Simulation summary

r2SCAN run on Ti4Al5 (I4/mmm, tetragonal), (110) surface, 18.3 Å film finished: work function = 4.43 eV
HISS run on Sr3AgIn, (001) film, about 11 Å thick ({110} on the underlying tetragonal axes) finished: work function = 2.97 eV
r2SCAN run on V5Al2 (C2/m), (100) surface, 13.7 Å film finished: work function = 3.96 eV
vdW-DF-cx run on PdNi3GeSi (P3m1, trigonal), (11-20) surface, 7.9 Å film finished: work function = 5.05 eV
LDA run on L12 Ni3Fe (Pm-3m, cubic), (311) surface, 4.2 Å film finished: work function = 4.74 eV
LDA run on V2IrTe6 (C2/m, monoclinic), (100) surface, 9.6 Å film finished: work function = 5.05 eV
HSE06 run on Hf3ZrBi2P2 (P3m1, trigonal), (11-20) surface, 3.8 Å film finished: work function = 4.40 eV
PBEsol run on ZrPdGe (Pnma, orthorhombic), (001) surface, 11.5 Å film finished: work function = 3.71 eV